Relaxed structures from a DFT study of an O vacancy holding one H in amorphous In-Si-Zn oxide (In:Si:Zn = 3:1:2)

They can include metastable forms and reference structures, such as a clean host or a free molecule. Learned potentials proposed many of the starting structures, and made any amorphous part.

A periodic cell (HIn30O84Si10Zn20, charge +1), relaxed in HSE06:
145
Lattice="12.3342 0 0 0 12.3342 0 0 0 12.3342" pbc="T T T"
In 7.257 3.957 0.456
O 5.297 4.664 0.482
O 8.555 5.603 0.74
Zn 1.699 6.647 0.82
O 2.329 8.459 0.753
O 11.185 0.144 1.216
In 11.188 2.352 1.249
O 6.028 11.134 1.164
Zn 0.31 11.186 1.156
Zn 8.17 7.402 1.292
O 2.73 2.657 1.409
Zn 5.738 9.241 1.356
In 3.888 11.662 1.398
O 11.019 4.545 1.465
O 10.279 7.644 1.453
O 7.068 1.387 1.613
In 3.635 4.478 1.763
O 0.033 9.263 2.065
O 1.906 11.737 2.051
O 1.859 5.536 2.364
O 7.047 8.416 2.437
O 4.132 9.679 2.533
Zn 1.747 1.456 2.585
O 9.572 1.89 2.638
O 7.656 3.708 2.586
Si 11.234 8.2 2.638
Zn 9.226 4.968 2.652
Si 7.943 2.131 2.752
In 2.041 9.433 2.78
O 8.489 11.227 2.815
Zn 10.114 12.109 2.785
O 0.039 2.546 2.908
In 6.549 11.996 3.107
O 4.54 0.125 3.225
In 12.271 4.901 3.151
O 11.893 7.018 3.534
O 4.204 4.979 3.691
O 8.475 6.444 3.665
In 8.306 9.424 3.713
O 10.377 9.025 3.81
O 7.461 1.378 4.09
O 10.395 4.285 4.201
O 2.859 7.962 4.247
Zn 2.585 5.984 4.308
In 4.936 8.804 4.258
O 2.022 1.195 4.454
In 10.834 2.224 4.544
O 6.496 10.324 4.484
O 10.876 0.041 4.556
O 1.566 10.604 4.599
O 5.908 7.029 4.731
Si 7.518 6.84 4.871
In 3.341 11.999 4.87
O 0.951 4.752 4.972
Zn 0.484 12.299 5.137
In 5.388 4.733 5.311
O 8.212 8.181 5.525
In 10.92 8.132 5.646
In 1.816 2.964 5.674
O 3.914 3.048 5.71
O 4.109 10.173 5.725
O 12.323 1.934 5.913
O 7.526 5.543 5.92
In 2.24 9.084 5.933
O 5.02 0.565 6.021
Zn 7.818 1.59 5.98
In 9.509 4.76 6.025
Zn 9.871 11.697 6.124
O 9.454 2.625 6.24
O 6.362 2.93 6.215
O 0.545 7.95 6.369
In 6.07 11.139 6.379
Si 4.973 2.118 6.489
O 2.712 5.605 6.454
Zn 0.643 5.928 6.62
O 10.762 6.309 6.683
O 7.978 12.083 6.655
O 10.074 9.733 6.792
O 2.091 12.284 6.887
O 5.205 5.581 7.29
O 11.278 12.162 7.44
Si 3.673 6.103 7.627
O 3.553 7.717 7.575
In 8.207 9.122 7.595
O 6.197 9.503 7.554
O 1.645 2.855 7.785
In 0.208 1.383 7.916
O 1.873 9.834 7.878
O 4.655 2.165 8.074
Zn 9.407 2.779 8.239
O 9.01 4.716 8.151
In 7.115 5.774 8.194
Si 2.326 11.359 8.176
Zn 0.822 8.229 8.395
O 8.404 7.322 8.531
O 0.356 6.306 8.694
Zn 3.127 3.28 8.778
In 4.409 9.116 8.761
In 10.845 10.71 8.778
O 3.838 11.194 8.776
In 10.362 6.315 8.914
O 11.215 2.612 9.019
O 3.269 5.373 9.064
O 8.09 1.841 9.282
O 8.805 10.377 9.292
O 1.384 12.059 9.337
O 11.79 9.051 9.387
In 5.972 2.206 9.618
Zn 8.018 12.134 9.572
O 6.467 4.316 9.679
O 5.736 6.844 10.144
O 6.147 0.201 10.167
H 7.25 4.277 10.248
O 5.758 9.523 10.277
Si 11.533 3.338 10.443
In 1.31 5.594 10.389
O 2.978 8.404 10.369
O 11.387 12.12 10.357
O 4.082 3.083 10.494
O 10.816 4.802 10.454
Zn 4.513 11.503 10.603
O 0.781 3.564 10.731
O 10.109 7.358 10.74
Si 0.608 11.964 10.807
In 4.579 5.234 10.909
Zn 8.907 8.954 10.857
Si 6.002 8.149 11.084
Zn 8.73 2.241 11.2
In 11.802 8.754 11.448
O 8.541 0.307 11.517
O 10.7 2.486 11.589
O 0.709 10.57 11.646
O 1.199 0.842 11.679
In 2.842 2.054 11.81
O 2.768 5.481 11.901
O 0.217 6.812 11.875
O 7.405 8.219 11.864
Si 3.314 8.873 11.867
O 10.182 9.887 11.965
O 3.598 10.461 11.963
Zn 10.181 11.768 11.973
O 4.404 0.661 12.13
In 6.605 0.299 12.265
In 10.519 5.962 12.282
O 4.819 8.139 12.276
